Calculated properties

crystal & system & theory & remark & out-of-plane electric field E$_{film}$ (negative if opposed to the polarization P) [MV/cm] \\
\hline
orthorhombic (Pca2_1) HfO$_2$(001) ferroelectric capacitor with W(110) electrodes at zero bias & 8 cation planes thick, bcc W strained to fit the film, abrupt single-domain model, polarization counted from cubic fluorite, with 1/2 O removed for each outermost cation at its top interface, polarized toward the top interface & TASK on r²SCAN+rVV10 geometries & not checked against measurements & -1.7 \\
orthorhombic (Pca2_1) Hf$_{0.5}$Zr$_{0.5}$O$_2$(001) ferroelectric capacitor with Mo(110) electrodes at zero bias & 8 cation planes thick, ordered alloy, bcc Mo strained to fit the film, abrupt single-domain model, polarization counted from cubic fluorite, with Ta in place of all the outermost cations and 1/2 O added for each outermost cation at its top interface, polarized toward the top interface & r²SCAN+rVV10 & not checked against measurements & -1.3 \\
(0001)-oriented wurtzite-type Al$_{0.67}$Sc$_{0.33}$N between Ru(0001) electrodes at zero bias & 8 cation planes thick, ordered alloy with zigzag chains of the rarer cation, hcp Ru strained to fit the film, abrupt single-domain model, with 2/3 N added for each outermost cation at its top interface, polarized away from the top interface & TASK on r²SCAN+rVV10 geometries & not checked against measurements & -5.3 \\
orthorhombic (Pca2_1) Hf$_{0.5}$Zr$_{0.5}$O$_2$(001) ferroelectric capacitor with W(110) electrodes at zero bias & 8 cation planes thick, ordered alloy, bcc W strained to fit the film, abrupt single-domain model, polarization counted from cubic fluorite, with 1/2 O added and 1/2 H added for each outermost cation at its top interface, polarized toward the top interface & PBEsol on r²SCAN+rVV10 geometries & not checked against measurements & 1.0 \\
short-circuited TiN(111)/Hf$_{0.5}$Zr$_{0.5}$O$_2$(001)/TiN(111) capacitor with a polar Pca2_1 film and Ti-terminated electrodes & 8 cation planes thick, ordered alloy, at +1% biaxial strain, rock-salt TiN strained to fit the film, abrupt single-domain model, polarization counted from cubic fluorite & TASK on r²SCAN+rVV10 geometries & not checked against measurements & -1.2 \\
w-AlN(0001) capacitor (Pt(111) electrodes, shorted, V = 0) & 8 cation planes thick, fcc Pt strained to fit the film, single domain, with 1/3 O added for each outermost cation at its top interface, polarized toward the top interface & PBEsol on r²SCAN+rVV10 geometries & not checked against measurements; an electrode reconstructed; an interface reacted & -6.9 \\
short-circuited RuO$_2$(100)/Hf$_{0.5}$Zr$_{0.5}$O$_2$(001)/RuO$_2$(100) capacitor with a polar Pca2_1 film and O-terminated electrodes & 8 cation planes thick, ordered alloy, rutile RuO2 strained to fit the film, abrupt single-domain model, polarization counted from cubic fluorite, with 1/2 O removed and 1/2 N added for each outermost cation at its top interface, polarized toward the top interface & r²SCAN+rVV10 & not checked against measurements; an electrode reconstructed; the film became distorted at an interface & -10.6 \\
short-circuited Al(001)/PbTiO$_3$(001)/Al(001) capacitor with a tetragonal P4mm film & 16 cation planes thick, ending in TiO$_2$ below and PbO above, fcc Al strained to fit the film, abrupt single-domain model, polarized away from the top interface & RPBE on r²SCAN+rVV10 geometries & not checked against measurements; an electrode reconstructed; sensitive to the k-mesh; carriers spilled into the film in r2SCAN+rVV10, so barriers and fields reflect a pinned band edge, not the interface & -2.5 \\
a shorted capacitor of polar (Pca21) Hf0.5Zr0.5O2 (111) between Ir(111) electrodes & 6 cation planes thick, ordered alloy, fcc Ir strained to fit the film, abrupt single-domain model, polarization counted from cubic fluorite, with 1/2 O removed for each outermost cation at its top interface, polarized toward the top interface & RPBE on r²SCAN+rVV10 geometries & not checked against measurements & -0.5 \\
a shorted capacitor of polar (Pca21) ZrO2 (001) between Au(111) electrodes & 8 cation planes thick, fcc Au strained to fit the film, abrupt single-domain model, polarization counted from cubic fluorite & RPBE on r²SCAN+rVV10 geometries & not checked against measurements; an electrode reconstructed & 0.9 \\
short-circuited CoSi$_2$(001)/Hf$_{0.5}$Zr$_{0.5}$O$_2$(001)/CoSi$_2$(001) capacitor with a ferroelectric Pca2_1 film and Si-terminated electrodes & 8 cation planes thick, ordered alloy, fluorite-type CoSi2 strained to fit the film, abrupt single-domain model, polarization counted from cubic fluorite, with 1/2 O removed for each outermost cation at its top interface, polarized away from the top interface & r²SCAN+rVV10 & not checked against measurements; the electrode is strained by up to 5.1% & -1.0 \\
a shorted capacitor of polar (Pca21) Hf0.5Zr0.5O2 (001) between IrAl(110) electrodes & 8 cation planes thick, ordered alloy, CsCl-type IrAl strained to fit the film, abrupt single-domain model, polarization counted from cubic fluorite & RPBE on r²SCAN+rVV10 geometries & not checked against measurements & 1.6 \\
orthorhombic (Pca2_1) HfO$_2$(111) ferroelectric capacitor with Co(0001) electrodes at zero bias & 6 cation layers thick, hcp Co strained to match the film, abrupt interfaces, single domain, polarization relative to cubic fluorite & r²SCAN+rVV10 & not checked against measurements; an electrode reconstructed & 0.9 \\
a shorted capacitor of wurtzite Al0.67Sc0.33N (0001) on Pt(111) and under Hf-ended HfN(111) & 8 cation planes thick, ordered alloy with zigzag chains of the rarer cation, fcc Pt and rock-salt HfN strained to fit the film, abrupt single-domain model, polarized away from the top interface & TASK on r²SCAN+rVV10 geometries & not checked against measurements & 9.0 \\
shorted capacitor of tetragonal (P4mm) BaTiO$_3$ (001) on SrO-ended SrRuO$_3$(001) and under Ag(001) & film of 17 cation planes, TiO$_2$-terminated on both sides, cubic SrRuO$_3$ perovskite and fcc silver adopting the film's in-plane lattice, abrupt single-domain model, polarized away from the top interface by spontaneous reversal from the opposite polarity & r²SCAN+rVV10 & not checked against measurements; sensitive to spin; carriers spilled into the film in r2SCAN+rVV10, so barriers and fields reflect a pinned band edge, not the interface & 0.5 \\
wurtzite Al$_{0.86}$Sc$_{0.14}$N(0001) film sandwiched between N-terminated VN(111) electrodes under short-circuit conditions & thickness = 8 cation planes, lower-concentration cation in ordered zigzag chains, misfit strain applied to the rock-salt VN electrodes, abrupt interfaces and a single domain assumed & RPBE on r²SCAN+rVV10 geometries & not checked against measurements; an electrode reconstructed & 0.8 \\
short-circuited TiN(111)/ZrO$_2$(001)/TiN(111) capacitor with a polar Pca2_1 film and Ti-terminated electrodes & 8 cation planes thick, rock-salt TiN strained to fit the film, abrupt single-domain model, polarization counted from cubic fluorite, with 1/2 O removed and 1/2 N added for each outermost cation at its top interface, polarized away from the top interface & TASK on r²SCAN+rVV10 geometries & not checked against measurements; a band edge is near the Fermi level in r2SCAN+rVV10, so carriers may spill into the film & -5.5 \\
polar o-phase (Pca21) Hf$_{0.5}$Zr$_{0.5}$O$_2$(001) with RuAl(110) top and bottom contacts shorted together & film 8 cation planes thick, ordered alloy, RuAl (CsCl type) coherently strained to the film, abrupt single-domain model, polarization relative to cubic fluorite, top interface with 1/2 N added per outermost cation, polarized toward the top interface & r²SCAN+rVV10 & not checked against measurements & -1.3 \\
orthorhombic (Pca2_1) ZrO$_2$(001) ferroelectric capacitor with W(110) electrodes at zero bias & 8 cation planes thick, bcc W strained to fit the film, abrupt single-domain model, polarization counted from cubic fluorite, with 1 O removed for each outermost cation at its top interface, polarized away from the top interface & PBEsol on r²SCAN+rVV10 geometries & not checked against measurements & 3.3 \\
a shorted capacitor of tetragonal (P4mm) KNbO3 (001) between Pt(001) electrodes & 16 cation planes thick, ending in NbO2 below and KO above, fcc Pt strained to fit the film, abrupt single-domain model, polarized toward the top interface, reached by spontaneous reversal from the opposite polarity & RPBE on r²SCAN+rVV10 geometries & not checked against measurements; a band edge is near the Fermi level in r2SCAN+rVV10, so carriers may spill into the film & 0.1 \\
Rh(111)/Pca2_1-Hf$_{0.5}$Zr$_{0.5}$O$_2$(111)/Rh(111) junction in short circuit & 6 cation planes thick, ordered alloy, fcc Rh strained to fit the film, abrupt single-domain model, polarization counted from cubic fluorite, with 1 O added for each outermost cation at its top interface, polarized away from the top interface & LDA on r²SCAN+rVV10 geometries & not checked against measurements & -3.6 \\
(0001)-oriented wurtzite ZnO between short-circuited (110)-oriented WSi$_2$ electrodes & film thickness 8 cation planes, WSi$_2$ (tetragonal) strained to the film lattice, sharp interfaces, monodomain & RPBE on r²SCAN+rVV10 geometries & not checked against measurements; the electrode is strained by up to 5.8%; carriers spilled into the film in r2SCAN+rVV10, so barriers and fields reflect a pinned band edge, not the interface & 5.5 \\
orthorhombic (Pca2_1) Hf$_{0.5}$Zr$_{0.5}$O$_2$(001) ferroelectric capacitor with V(110) electrodes at zero bias & t$_{FE}$ = 8 cation layers, cation-ordered, V (bcc) strained to the FE, abrupt interfaces, single domain, P referenced to Fm-3m fluorite & PBEsol on r²SCAN+rVV10 geometries & not checked against measurements & -2.0 \\
a shorted capacitor of tetragonal (P4mm) BaTiO3 (001) between Cr(001) electrodes & 16 cation planes thick, ending in TiO2 below and BaO above, bcc Cr strained to fit the film, abrupt single-domain model, polarized away from the top interface & r²SCAN+rVV10 & not checked against measurements; carriers spilled into the film in r2SCAN+rVV10, so barriers and fields reflect a pinned band edge, not the interface & 1.5 \\
wurtzite Al$_{0.67}$Sc$_{0.33}$N(0001) film sandwiched between Ti-terminated TiN(111) electrodes under short-circuit conditions & 8 cation planes thick, ordered alloy with zigzag chains of the rarer cation, rock-salt TiN strained to fit the film, single domain, with In in place of all the outermost cations at its top interface, polarized toward the top interface & LDA on r²SCAN+rVV10 geometries & not checked against measurements; the electrode is strained by up to 5.6%; an interface reacted & 2.8 \\
orthorhombic (Pca2_1) ZrO$_2$(111) ferroelectric capacitor with Co(0001) electrodes at zero bias & 6 cation layers thick, hcp Co strained to match the film, abrupt interfaces, single domain, polarization relative to cubic fluorite & RPBE on r²SCAN+rVV10 geometries & not checked against measurements; an electrode reconstructed & 0.3 \\
w-Al$_{0.86}$B$_{0.14}$N(0001) capacitor (Al(111) electrodes, shorted, V = 0) & single-domain film of 8 cation layers, minority cations ordered in zigzag chains, sharp interfaces, fcc Al electrodes strained to the film lattice & PBEsol on r²SCAN+rVV10 geometries & not checked against measurements; the electrode is strained by up to 5.2%; an electrode reconstructed & 0.2 \\
orthorhombic (Pca2_1) ZrO$_2$(001) ferroelectric capacitor with Mo(110) electrodes at zero bias & 8 cation planes thick, bcc Mo strained to fit the film, abrupt single-domain model, polarization counted from cubic fluorite, with 1/2 O removed and 1/2 F added for each outermost cation at its top interface, polarized away from the top interface & r²SCAN+rVV10 & not checked against measurements & 0.2 \\
wurtzite Al$_{0.75}$Y$_{0.25}$N(0001) film sandwiched between N-terminated ZrN(111) electrodes under short-circuit conditions & 8 cation monolayers, zigzag-chain minority-cation order, rs-ZrN epitaxially strained to the film, single-domain state & LDA on r²SCAN+rVV10 geometries & not checked against measurements; an electrode reconstructed; an interface reacted & -4.1 \\
wurtzite Ga$_{0.67}$Sc$_{0.33}$N(0001) film sandwiched between Al-terminated NiAl(001) electrodes under short-circuit conditions & single-domain ordered alloy film of 8 cation planes, less abundant cation in zigzag chains, atomically sharp contacts to CsCl-type NiAl strained to the film & PBEsol on r²SCAN+rVV10 geometries & not checked against measurements & 5.1 \\
orthorhombic (Pca2_1) Hf$_{0.5}$Zr$_{0.5}$O$_2$(111) ferroelectric capacitor with Ru(0001) electrodes at zero bias & 6 cation planes thick, ordered alloy, hcp Ru strained to fit the film, abrupt single-domain model, polarization counted from cubic fluorite, with Sr in place of all the outermost cations and 1 O removed for each outermost cation at its top interface, polarized toward the top interface & r²SCAN+rVV10 & not checked against measurements; rough, as the potential in the film isn't linear & 6.9 \\
orthorhombic (Pca2_1) HfO$_2$(111) ferroelectric capacitor with Ru(0001) electrodes at zero bias & 6 cation planes thick, hcp Ru strained to fit the film, abrupt single-domain model, polarization counted from cubic fluorite, with 1/2 F added for each outermost cation at its top interface, polarized away from the top interface & TASK on r²SCAN+rVV10 geometries & not checked against measurements & -1.6 \\